First-principles data

| Compound | Symmetry | Functional | Remark | Result |
|---|---|---|---|---|
| F6Li2Ti | P-31m, No. 162 | DFT (PBEsol) | - | one-third of the trace of the high-frequency dielectric tensor 2.582; n_avg (long-wavelength limit, mean over directions) 1.607 |
| CdHgS4Zn2 | Pm, No. 6 | DFT (PBEsol) | doubtful | one-third of the trace of the high-frequency dielectric tensor 7.428; n_avg (long-wavelength limit, mean over directions) 2.725 |
| Li4Na2O12W3 | P-1, No. 2 | DFT (PBEsol) | - | one-third of the trace of the high-frequency dielectric tensor 2.628; n_avg (long-wavelength limit, mean over directions) 1.621 |
| HfO6Sr2Ti | I4/m, No. 87 | DFT (PBEsol) | - | one-third of the trace of the high-frequency dielectric tensor 5.252; n_avg (long-wavelength limit, mean over directions) 2.292; signed birefringence (nε − nω) 0.018 |
| Al2In6O8Pt | Fm-3m, No. 225 | DFT (PBEsol) | doubtful | one-third of the trace of the high-frequency dielectric tensor 6.946; n_avg (long-wavelength limit, mean over directions) 2.635 |
| Li4O8SeTe | P2221, No. 17 | SOGGA | - | one-third of the trace of the high-frequency dielectric tensor 3.552; n_avg (long-wavelength limit, mean over directions) 1.885 |
| AgBSe2 | I-42d, No. 122 | DFT (PBEsol) | - | one-third of the trace of the high-frequency dielectric tensor 9.374; n_avg (long-wavelength limit, mean over directions) 3.062 |
| N2SSe2Y4 | C2/m, No. 12 | AK13 | - | one-third of the trace of the high-frequency dielectric tensor 5.677; n_avg (long-wavelength limit, mean over directions) 2.383 |
| ClCs2F | P4/mmm, No. 123 | DFT (PBEsol) | - | one-third of the trace of the high-frequency dielectric tensor 2.413; n_avg (long-wavelength limit, mean over directions) 1.553; signed birefringence (nε − nω) -0.004 |
| HfN8O4Zr7 | Imm2, No. 44 | DFT (PBEsol) | doubtful: it relaxed to a cell whose proportions differ from the given one's by over 8% | one-third of the trace of the high-frequency dielectric tensor 5.854; n_avg (long-wavelength limit, mean over directions) 2.420 |
| As2O8Zn3 | P-1, No. 2 | PBEsol+U | - | one-third of the trace of the high-frequency dielectric tensor 3.692; n_avg (long-wavelength limit, mean over directions) 1.921 |
| InO7ScSi2 | Imma, No. 74 | DFT (PBEsol) | - | one-third of the trace of the high-frequency dielectric tensor 4.335; n_avg (long-wavelength limit, mean over directions) 2.082 |
| GeLiPdSc | F-43m, No. 216 | DFT (PBEsol) | doubtful | one-third of the trace of the high-frequency dielectric tensor 19.78; n_avg (long-wavelength limit, mean over directions) 4.447 |
| AgAsLi2S4 | I-42m, No. 121 | GAM | - | one-third of the trace of the high-frequency dielectric tensor 5.009; n_avg (long-wavelength limit, mean over directions) 2.238; signed birefringence (nε − nω) -0.126 |
| AgF5Se | Cc, No. 9 | DFT (PBEsol) | - | one-third of the trace of the high-frequency dielectric tensor 2.715; n_avg (long-wavelength limit, mean over directions) 1.648 |
| RbGaSbH | P3m1 | N12 | doubtful | one-third of the trace of the high-frequency dielectric tensor 11.46; n_avg (long-wavelength limit, mean over directions) 3.385 |
| S6Sr | C2/c, No. 15 | DFT (PBEsol) | - | one-third of the trace of the high-frequency dielectric tensor 7.043; n_avg (long-wavelength limit, mean over directions) 2.654 |
| AgBr4HgLi | I-4, No. 82 | DFT (PBEsol) | - | one-third of the trace of the high-frequency dielectric tensor 4.307; n_avg (long-wavelength limit, mean over directions) 2.075 |
| ScNbO4 | I41/a | DFT (PBEsol) | - | one-third of the trace of the high-frequency dielectric tensor 5.737; n_avg (long-wavelength limit, mean over directions) 2.395; signed birefringence (nε − nω) -0.132 |
| BrI5PbTh | Cc, No. 9 | r2SCAN meta-GGA | - | one-third of the trace of the high-frequency dielectric tensor 4.768; n_avg (long-wavelength limit, mean over directions) 2.184 |
| AgInHfS3 | Cmcm | DFT (PBEsol) | doubtful | one-third of the trace of the high-frequency dielectric tensor 13.70; n_avg (long-wavelength limit, mean over directions) 3.701 |
| BrCsI | Cm, No. 8 | DFT (PBEsol) | - | one-third of the trace of the high-frequency dielectric tensor 4.132; n_avg (long-wavelength limit, mean over directions) 2.033 |
| HfMg3N6Zr2 | C2/m, No. 12 | DFT (PBEsol) | - | one-third of the trace of the high-frequency dielectric tensor 8.567; n_avg (long-wavelength limit, mean over directions) 2.927 |
| Zn3Sb2O6 | P21/c | r2SCAN meta-GGA | - | one-third of the trace of the high-frequency dielectric tensor 3.692; n_avg (long-wavelength limit, mean over directions) 1.922 |